DFT results

With hybrid DFT (HSE06), we obtain for a regular O atom near the interface of amorphous SiO2 on rutile SnO2(101) (0.8 Å into the amorphous SiO2 from interface 1, total charge +1, reaction: O-H → H on another O, sought towards the channel's middle) (remark: one path at one site in one model; not checked against measurements) a reaction energy (negative = exothermic) of 0.73 eV.
With RPBE, we obtain for an O vacancy near the interface of nitrided SiO2 on the polar faces of 4H-SiC (2.3 Å into the amorphous SiO2 from interface 1, the Si face, (0001), of 4H-SiC against nitrided SiO2, total charge 0, reaction: among the atoms of Si-Si + HF, a step that breaks Si-Si and F-H and forms Si-H, Si-H and Si-F) (remark: one path at one site in one model; not checked against measurements) a reaction energy (negative = exothermic) of 0.48 eV.
With HISS, we obtain for a regular Al-O bond near the Al2O3/4H-SiC(0001) interface (1.3 Å into the amorphous Al2O3 from interface 1, the Si face, (0001), of 4H-SiC against Al2O3, total charge 0, reaction: among the atoms of Al-O + HF, a step that breaks O-H and forms O-H) (remark: one path at one site in one model; not checked against measurements) a reaction energy (negative = exothermic) of 0.39 eV.
With HISS, we obtain for a Ga dangling bond with two As and one O back-bond near the Al2O3/cation-terminated In0.5Ga0.5As(001) interface (0.5 Å into the In0.5Ga0.5As from interface 1, the upper cation-terminated (001) face of In0.5Ga0.5As against Al2O3, total charge 0, reaction: among the atoms of Ga• + NH3, a step that breaks N-H and forms Ga-H and Al-O) (remark: one path at one site in one model; an end point may not be fully relaxed; the path dips below its end; the products have a lower arrangement; not checked against measurements) a reaction energy (negative = exothermic) of 1.49 eV.
With hybrid DFT (HSE06), we obtain for an O vacancy in the interfacial region of orthorhombic HfO2(100) on amorphous SiO2 (0.3 Å into the orthorhombic HfO2 from interface 1, total charge +2, reaction: H in the O vacancy + H on a nearby anion → the vacancy + H2) (remark: one path at one site in one model; an end point may not be fully relaxed; the path dips below its end; not checked against measurements) a reaction energy (negative = exothermic) of -0.30 eV.
With hybrid DFT (HSE06), we obtain for nitrogen vacancy (V_N) in the vicinity of the HfO2/GaN(0001) interface (1.5 Å into the GaN from interface 1, the Ga face, (0001), of GaN against HfO2, total charge +2, reaction: H in the N vacancy → the vacancy + H on a nearby anion) (remark: one path at one site in one model; an end point may not be fully relaxed; the path dips below its start; the reactants have a lower arrangement; the products have a lower arrangement; not checked against measurements) a reaction energy (negative = exothermic) of 1.09 eV.
Calculations on a Ga dangling bond (backed by two Sb and one O) near the interface of Al2O3 on Ga-terminated GaSb(001) (0.2 Å into the GaSb from interface 1, the upper cation-terminated (001) face of GaSb against Al2O3, total charge 0, reaction: Ga• + HF → Ga-F + H) with RPBE (remark: one path at one site in one model; the released atom ends up bonded, not free; an end point may not be fully relaxed; the path dips below its start; the path dips below its end; the reactants have a lower arrangement; the products have a lower arrangement; not checked against measurements) yield a reaction energy (negative = exothermic) of 0.21 eV.
With DFT (r2SCAN), we obtain for an N vacancy near the interface of SiO2 on GaN(1-100) (6.2 Å into the GaN from interface 1, total charge +2, reaction: H in the N vacancy → the vacancy + H on a nearby anion) (remark: one path at one site in one model; not checked against measurements) a reaction energy (negative = exothermic) of 1.19 eV.